{"formula": "BaAg3Te3", "sg": "P63/m", "xc": "r2SCAN+rVV10", "formation energy from the elements [eV atom⁻¹]": -0.6}
{"formula": "TlCuPO4", "sg": "No. 15", "xc": "DFT-r2SCAN", "ratio of bulk modulus to shear modulus": 1.83, "longitudinal sound velocity [km/s]": 3.01, "shear-wave speed c_s [km/s]": 1.69, "mean sound velocity v_m [km/s]": 1.88, "T_D [K]": 228, "minimal lattice thermal conductivity (k_min) [W/mK]": 0.59}
{"formula": "K2TlPaF8", "sg": "No. 119", "xc": "DFT-r2SCAN", "cell volume per atom [Å^3/atom]": 18}
{"formula": "Sr2PdAuAl4", "sg": "No. 38", "xc": "DFT-r2SCAN", "formation energy from the elements [eV atom⁻¹]": -0.6}
{"formula": "Cs3KSe4", "sg": "No. 71", "xc": "r2SCAN+rVV10", "average QTAIM charge of Cs [e]": 0.77, "average QTAIM charge of K [e]": 0.79, "average QTAIM charge of Se [e]": -0.78}
{"formula": "L21 Fe2VGe", "xc": "DFT-r2SCAN", "absorption cross section per unit volume of a small sphere in water from 400 to 700 nm [μm²/μm³]": 9.1, "absorption cross section per unit volume of a small sphere in water from 700 to 1350 nm [μm²/μm³]": 3.8}
{"formula": "Na(H2SeO3)(HSeO3)", "sg": "No. 7", "xc": "DFT-HSE06", "calculated energy band gap [eV]": 5.3, "measured": "Na(H2SeO3)(HSeO3) (α, P21/c): optical gap = 4.95 eV (single crystal, 293 K, optical absorption edge)"}
{"formula": "Th2Ag", "sg": "I4/mcm", "xc": "DFT-r2SCAN", "unscreened Drude plasma frequency ħω_p [eV]": 4.11, "lowest of the three principal unscreened plasma energies [eV]": 3.63, "lowest plasmon energy [eV]": 12.56, "LSPR quality factor −ε′/ε″ (λ = 633 nm)": 0.75, "solar absorptance at zero transmittance [%]": 25, "visible transmittance T_vis at a film thickness of 10 nm [%]": 16}